Calculated properties

Calculations on a C atom (in C7H15N2, which has no bond to the surface; bonded to H and 2 C) of reacted N,N'-dimethyl-2,4-pentanediimine (enamine) (turned into C7H15N2 (with H from the slab, with no bond to the surface)) on α-cristobalite SiO2(101) with 4.9 single silanols per nm² (coverage 0.61 per nm²) with PBEsol ΔSCF on r2SCAN+rVV10 geometries (remark: its lab check passed, but had no case like this; other products may be lower) yield a core-level C 1s binding energy (from the vacuum level of the adsorbate-free surface, calibrated to one measured line) of 290.14 eV. With PBEsol ΔSCF on r2SCAN+rVV10 geometries, we obtain for a C atom (bonded to N and 3 C) of intact adsorbed tBuNH2 on bare Ru(0001) slab (adsorbed at a surface density of 0.99 × 10¹⁴ per cm²) (remark: its lab check passed, but had no case like this) a core-level C 1s binding energy (from the Fermi level, calibrated to one measured line) of 286.37 eV.